DFT results

Within r2SCAN+U shifted to the HSE06 gap, trigonal CoHgNpO<sub>6</sub> (P-31c) is found to have a refractive index for 589 nm light polarised normal to the c axis of 2.87 and an index of refraction along c at a wavelength of 589 nm of 2.51.
Within r2SCAN+rVV10 shifted to the HSE06 gap, orthorhombic SSeSn (Pmn2<sub>1</sub>) is found to have a real part of the refractive index for E ∥ a at 589 nm of 3.20, a refractive index for 589 nm light polarised parallel to the b-axis of 3.21 and an index of refraction along c at a wavelength of 589 nm of 3.24.
Within r2SCAN shifted to the HSE06 gap, orthorhombic MgN<sub>4</sub>SiSr<sub>3</sub> (Pnna) is found to have a real part of the refractive index for E ∥ a at 589 nm of 2.31, a refractive index for 589 nm light polarised parallel to the b-axis of 2.33 and an index of refraction along c at a wavelength of 589 nm of 2.30.
Within r2SCAN shifted to the HSE06 gap, MnPuO4(OH)2 (Cm) is found to have a refractive index for 589 nm light polarised at an angle of 8° to the a-axis of 2.79, a RI at 589 nm (close to the ab-plane normal) of 2.94 and a refractive index for 589 nm light polarised parallel to the b-axis of 3.08.
Within r2SCAN+U shifted to the HSE06 gap, monoclinic CaMnO<sub>12</sub>P<sub>3</sub>Ti (Cc) is found to have a n(589 nm) for E ⊥ bc of 1.83, a refractive index for 589 nm light polarised parallel to the b-axis of 1.84 and an index of refraction along c at a wavelength of 589 nm of 1.90.
Within r2SCAN shifted to the HSE06 gap, SrAu(SeO3)2 (C2/c) is found to have a refractive index for 589 nm light polarised at an angle of 23° to the a-axis of 1.80, a refractive index at 589 nm at 25° to the c axis of 2.00 and a refractive index for 589 nm light polarised parallel to the b-axis of 2.53.
In experiments on LiNbO3 (R3c), the refractive index is 2.1874 (at 700 nm, along c). In experiments on LiNbO3 (trigonal, R3c), the refractive index is 2.229 (single crystal, at 1150 nm, in the basal plane). Within r2SCAN shifted to the HSE06 gap, rhombohedral LiNbO<sub>3</sub> (R3m) is found to have a refractive index for 589 nm light polarised normal to the c axis of 2.16 and an index of refraction along c at a wavelength of 589 nm of 2.01.
Within r2SCAN+U shifted to the HSE06 gap, triclinic Mo<sub>2</sub>O<sub>12</sub>P<sub>3</sub> (P-1) is found to have a n(589 nm) at 60° from the b axis of 1.97, a refractive index for 589 nm light polarised at an angle of 52° to the a-axis of 2.04 and a refractive index at 589 nm at 30° to the c axis of 2.12.